First-principles data

We ran optB88-vdW//rev-vdW-DF2 on H2O(ad) + O(ad) → 2 OH(ad) on (111)-oriented Ir (remark: not checked against measurements) and found that its ΔE_rxn (species adsorbed separately) is 0.48 eV.
When an O atom (bonded to 1 Ga and 2 Zn; to 1 Ga and 3 Zn without the defect; 3.20 Å from the defect) at an O vacancy (charge +2; the missing O was bonded to 2 Ga and 1 Zn; nearest metals Ga at 2.2 Å, Zn at 2.3 Å, Ga at 2.6 Å, Zn at 3.0 Å and Ga at 3.3 Å) in amorphous InGaZnO4 with a low mass density of 5.24 g cm⁻³ is calculated with LAK on r²SCAN geometries (remark: such values missed their lab check; a learned potential made the glass; the structure isn't a minimum in HSE06; includes a lasting rearrangement of the glass), the C_Q(¹⁷O) is 3.79 MHz.
When the reaction C-H* + RuO4 → C-(RuO4·H)* at a full inhibitor layer of pivalic acid (bound by tBuCOOH + OH* → C5H9O2* + H2O; 0.7 per nm²) on SiOCH, modeled as methylated amorphous SiO2 with 2.8 Si-CH3 and 1.4 OH per nm² (1.45 nm² surface unit cell, gas-phase pressure of 10 Pa) is calculated with transition-state theory on optB88-vdW//r²SCAN+rVV10 (remark: not checked against measurements; one patch of a glass that a learned potential made; the slab may have a lower form; with estimated vibrations), the log10(r_net / s⁻¹) per site at 150 °C, competing reactions neglected is -9.4, the log10(r_net / s⁻¹) per site at 250 °C, competing reactions neglected is -7.6 and the log10(r_net / s⁻¹) per site at 350 °C, competing reactions neglected is -7.7.
We ran r²SCAN ΔSCF on r²SCAN+rVV10 geometries on a Ti atom (in Br3Ti; bonded to 3 Br, and to Ru and 2 Al of the surface) of reacted TiBr4 (split into Br3Ti (on Al and Ru) and Br (on Ru)) on bare RuAl(110) (coverage 1.00 per nm²) (remark: not checked against measurements; other products may be lower; less sure for a transition metal in a compound) and found that its ΔEB(Ti 2p3/2) relative to Ti bound to 4 Br in TiBr4(g), with the adsorbate-free work function φ added to the Fermi-referenced EB is -4.83 eV, its initial-state Ti 2p3/2 binding energy shift (vs. Ti bound to 4 Br in gaseous TiBr4, work function of the adsorbate-free surface added) is -1.80 eV and its screening contribution ΔE_scr to the Ti 2p3/2 XPS shift from Ti with 4 Br nearest neighbours in TiBr4 vapour, after adding the surface's pre-adsorption work function is -3.03 eV.
We ran DFT-r2SCAN on the Σ35 (513)[11-2] symmetric tilt grain boundary in rock-salt MgO and found that its minimum Mg-Mg separation is 2.66 Å, its shortest Mg–O separation is 1.86 Å and its minimum O-O separation is 2.82 Å.
We ran transition-state theory on rev-vdW-DF2//r²SCAN+rVV10 on the reaction SiHCl3(g) → SiHCl2* + Cl* (dissociative adsorption) at two neighbouring rebonded atoms at a step's foot (bare Si and bare Si) on otherwise H-saturated Si(001)(2×1) containing rebonded SB steps (4.73 nm² supercell) (remark: r2SCAN+rVV10 missed its lab check on barriers; a barrierless path may exist; a lower path may exist) and found that its log10 of the gas-surface reaction rate in s⁻¹ per free site at a reactant gas pressure of 1 Torr and 400 °C is 3.3, its log10 of the gas-surface reaction rate in s⁻¹ per free site at a reactant gas pressure of 1 Torr and 600 °C is 3.1, its log10 of the gas-surface reaction rate in s⁻¹ per free site at a reactant gas pressure of 1 Torr and 800 °C is 3.0, its log10 of the gas-surface reaction rate in s⁻¹ per free site at a reactant gas pressure of 1 Torr and 1000 °C is 2.9, its log k (base 10, s⁻¹) referenced to the adsorbed state, T = 400 °C is 11.5 and its log k (base 10, s⁻¹) referenced to the adsorbed state, T = 600 °C is 11.8.
We ran HSE06-D3(BJ)//r²SCAN+rVV10 on the etch step *NH + HBr(g) → Br (held as an anion, near the surface but with no covalent bond to it) + *NH-H (HBr splitting its H-Br bond) on GaN(10-10) with each topmost Ga capped by one OH and each topmost N by one H (cell area 0.99 nm²) (remark: not checked against measurements; other bonds change too) and found that its energy of reaction (infinitely separated reactants to product) is -1.19 eV.
We ran B3LYP-D4/C-PCM on the first intermediate in the aqueous cleavage of the Si-Si bond of Si(SiH3)2(OH)-SiH3 (a cluster model of silicon) by HF (4 further explicit waters, etchant at 1 mol/L, associative path; at this point: adduct) and found that its length of the Si–Si bond to the leaving group is 2.352 Å, its d(Si–F) of the new bond is 1.856 Å and its angle between the newly bound group and the leaving group at the reaction center is 86 deg.
We ran rev-vdW-DF2 on an ordered monolayer of the thiol C18H38S (R-SH → RS* + H*, R = octadecyl, H* on a surface anion) on bare rutile SnO2(110) (2.33 molecules per nm², 1 per cell) (remark: this kind of calculation missed its lab check; sensitive to the slab's thickness; such changes were mostly too negative) and found that its change in work function after coating, taken as the vacuum-level step with band bending neglected is -1.09 eV.
When Ru migration by the vacancy mechanism in TaN in P-6m2 (on N's site, paired with a vacancy of N) is calculated with HSE06 on r²SCAN geometries (remark: not checked against measurements; a hybrid on so coarse a k-mesh is unreliable in a metal; activation energies built on it missed their lab check), the barrier to migration parallel to the (001) plane is 4.58 eV.
When the dissociative attachment process e + TaH2F → H⁻ + TaHF in the gas phase is calculated with CCSD(T)//ωB97X-D3(BJ) (remark: not checked against measurements; a ground state's spin is unsure), the thermodynamic threshold energy at 0 K is 2.58 eV.
We ran harmonic transition-state theory on rev-vdW-DF2 on the reaction TiCpCl* → TiCl* + (Cp)* on N/Ti-terminated TiN(100) (remark: this method missed its lab check on barriers) and found that its log10 k_fwd (s⁻¹) at 200 °C is -8.2, its log10 k_fwd (s⁻¹) at 300 °C is -4.3, its log10 k_fwd (s⁻¹) at 400 °C is -1.5 and its log10 kb (s⁻¹ per site, unit coverages) at 300 °C is 11.2.